Simulation summary

PET-OMat-S (machine-learned potential) gives Ru2CuAl3 intermetallic (Cmmm) a ΔEf of -0.61 eV per atom.